Simulation summary

At the HSE06 ΔSCF on r2SCAN+rVV10 geometries level, a Ga atom (in C4H10GaO3; bonded to 2 C, and to O of the surface) of the adsorbed product of the step O-GaEt2* + O3 → O-GaEt(CH2CH2-OOOH)* (earlier: GaEt3 binds at O-H and loses Et as C2H6) on silanol-terminated SiO2 (α-cristobalite, (101) face) with 4.9 single ≡Si–OH sites per nm² (coverage 0.61 per nm²) (remark: its lab check passed, but had no case like this; its calibration, in a metal, may not carry over; the product may have lower forms) shows a Ga 2p3/2 core ionization energy (relative to the vacuum level of the surface with no adsorbate, calibrated using one experimental peak) of 1122.95 eV. At the r2SCAN ΔSCF on r2SCAN+rVV10 geometries level, a surface Ga atom (bonded to 3 O, and to Cl of the adsorbate; 0.1 Å above the adsorbate-free surface's top heavy atom; Ga-O 1.82 to 1.91 Å, Ga-adsorbate Cl 2.22 Å) beside reacted HfCl4 (split into Cl3Hf (on Ga and O) and Cl (on Ga)) on clean β-Ga2O3(010) slab (coverage 0.73 per nm²) (remark: its lab check passed, but had no case like this; the surface is metastable, as it has a lower form; its calibration, in a metal, may not carry over; other products may be lower) shows a Ga 2p3/2 core ionization energy (relative to the vacuum level of the surface with no adsorbate, calibrated using one experimental peak) of 1123.81 eV. At the PBEsol ΔSCF on r2SCAN+rVV10 geometries level, a surface Ga atom (bonded to 3 As, and to O of the adsorbate; 0.2 Å below the adsorbate-free surface's top heavy atom) beside the adsorbed product of the step H2O → OH* + H* (H2O dissociates at a bond to H) on clean GaAs(110) (coverage 0.74 per nm²) (remark: its lab check passed, but had no case like this; its calibration, in a metal, may not carry over; the product may have lower forms) shows a Ga 2p3/2 core ionization energy (relative to the vacuum level of the surface with no adsorbate, calibrated using one experimental peak) of 1121.46 eV. At the PBEsol ΔSCF on r2SCAN+rVV10 geometries level, a surface Ga atom (bonded to 3 As, and to S of the adsorbate; 0.6 Å below the adsorbate-free surface's top heavy atom) beside intact adsorbed EtSH on bare In0.5Ga0.5As(110) (coverage 0.69 per nm²) (remark: its lab check passed, but had no case like this; the alloy is an ordered stand-in; its calibration, in a metal, may not carry over) shows a Ga 2p3/2 core ionization energy (relative to the vacuum level of the surface with no adsorbate, calibrated using one experimental peak) of 1121.69 eV.